Calculated properties

With r2SCAN+U, we obtain for CdI2-type VI2 [P-3m1, trigonal] (remark: the magnetic order is undecided) a magnetic moment per atom of 1.0 Bohr magnetons per atom. With r2SCAN+rVV10, we obtain for Li2 Pd1 Te1 [Fm-3m, cubic] a magnetic moment per atom of 0.0 Bohr magnetons per atom. With r²SCAN, we obtain for Bi2 Eu1 [Cmcm, orthorhombic] a cell volume per atom of 32 Å³ per atom. Calculations on Mn1 Pt2 Ti1 [Fm-3m, cubic] with r²SCAN (remark: the magnetic order is undecided) yield a maximum on-site magnetic moment of 4.13 μB, a μ_0M_s of 0.00 T, an abs((N_↑ − N_↓)/(N_↑ + N_↓)) at EF of 0.0 % and an energy gain of the FM state over the most stable alternative spin configuration of -4 meV per magnetic atom. With r2SCAN+rVV10, we obtain for As1 Ca1 Li1 [Pnma, orthorhombic] a crystal density of 3.34 g/cc, a decomposition energy (negative if stable) of -85 meV per atom and a crystal binding energy relative to isolated atoms of 3.54 eV per atom. Calculations on ThPt2Si2 [P4/nmm] with r²SCAN yield a magnetic moment per atom of 0.0 Bohr magnetons per atom. Calculations on Mg2 O4 Pt1 [Cmmm, orthorhombic] with r²SCAN yield a magnetic moment per atom of 0.0 Bohr magnetons per atom. With DD-RSH-CAM with spin-orbit coupling, we obtain for LuI3 [R-3] a theoretical electronic band gap of 4.7 eV. Experiment gives LuI3 (R-3) a band gap of 4.2 eV. Calculations on Hg4 Ni1 [Im-3m, cubic] (without spin polarization) with r2SCAN+rVV10 yield a crystal density of 13.06 g/cc, a crystal binding energy relative to isolated atoms of 1.59 eV per atom and an electronic DOS g(EF) of 0.266 per eV per atom. Calculations on F3 Li2 Na1 [P-3m1, trigonal] with r²SCAN yield a magnetic moment per atom of 0.0 Bohr magnetons per atom. With r2SCAN+U, we obtain for K1 Na1 O1 [P4/nmm, tetragonal] a magnetic moment per atom of 0.0 Bohr magnetons per atom. Calculations on As2 Ca1 In2 [P63/mmc, hexagonal] with r2SCAN+rVV10 yield a cell volume per atom of 26 Å³ per atom. Calculations on Ca1 Cl6 In4 [P4/mnc, tetragonal] with r2SCAN+rVV10 yield a crystal density of 3.84 g/cc, a decomposition energy (negative if stable) of 41 meV per atom and a crystal binding energy relative to isolated atoms of 3.34 eV per atom. With GGA-PBE, we obtain for YScSeS [R3m] a theoretical electronic band gap of 0.0 eV. With r2SCAN+U, we obtain for F4 Li2 Mn1 [P21/c, monoclinic] a heat of formation of -3.0 eV per atom. Calculations on MgZrGe [I4/mmm] with GGA-PBE yield a theoretical electronic band gap of 0.0 eV. Calculations on CoNi3Si2 [P-3m1] with r²SCAN yield a cell volume per atom of 11 Å³ per atom. With r²SCAN, we obtain for F2 O1 Re1 [Cc, monoclinic] a crystal density of 7.43 g/cc, a decomposition energy (negative if stable) of 102 meV per atom and a crystal binding energy relative to isolated atoms of 4.97 eV per atom. With r2SCANh, we obtain for Ba4 Cu3 O8 Sc1 [I4/mmm, tetragonal] a cell volume per atom of 16 Å³ per atom. Calculations on F5 K2 Mn1 [P-1, triclinic] (bands: r2scan) with r²SCAN yield a frontier d-band width W of 2.13 eV, a largest hopping integral in the frontier d bands of 0.152 eV and a variation in orbital energy among the frontier d orbitals of 1.96 eV. Calculations on CoBeB [Fdd2] with r²SCAN yield a heat of formation of -0.1 eV per atom. Calculations on Hf2 Mg3 O7 [P-1, triclinic] with HSEsol yield a theoretical electronic band gap of 6.1 eV. Calculations on Ba1 F6 Ge1 [R-3m, rhombohedral] with r2SCAN+rVV10 yield a crystal density of 4.97 g/cc, a decomposition energy (negative if stable) of -125 meV per atom and a crystal binding energy relative to isolated atoms of 4.87 eV per atom. Experiment gives it a density of 4.56 g/cm³. With r²SCAN, we obtain for Rb1 S3 Ta1 [P63mc, hexagonal] a theoretical electronic band gap of 0.5 eV. Calculations on Bi1 K1 Sr1 [P4/nmm, tetragonal] with r²SCAN yield a magnetic moment per atom of 0.0 Bohr magnetons per atom. Calculations on elpasolite Rb2KGaF6 with r2SCAN, harmonic yield a r2SCAN wavenumber of the lowest Γ-point optical phonon (negative when imaginary) of -40 cm^-1, a largest vibrational wavenumber at the Brillouin-zone centre (r2SCAN, LO shift omitted) of 550 cm^-1, a r2SCAN minimum phonon frequency ω_min over cell-doubling modes (< 0 if imaginary) of -34 cm^-1, a phonon ω_min (r2SCAN, negative if imaginary, else 0) of -40 cm^-1 and a highest r2SCAN phonon frequency of 550 cm^-1. With r²SCAN, we obtain for B1 Be2 F2 Na1 O3 [P321, trigonal] a magnetic moment per atom of 0.0 Bohr magnetons per atom. Calculations on Ca3Ga2P4 [Pnnm] with r²SCAN yield a magnetic moment per atom of 0.0 Bohr magnetons per atom. Calculations on Bi1 C1 Mn3 [Pm-3m, cubic] with r²SCAN yield a theoretical electronic band gap of 0.0 eV. Calculations on Be1 F4 Li1 Tl1 [P63, hexagonal] with HSE yield a theoretical smallest direct band-gap energy Eg,dir of 6.58 eV, a crystal density of 4.72 g/cc and a decomposition energy (negative if stable) of -9 meV per atom. With r2SCAN+rVV10, we obtain for Ba3 Ge4 Se1 [P-43m, cubic] a magnetic moment per atom of 0.0 Bohr magnetons per atom. Calculations on Ag1 Cs1 [Pm-3m, cubic] with r2SCAN+rVV10 yield a magnetic moment per atom of 0.0 Bohr magnetons per atom.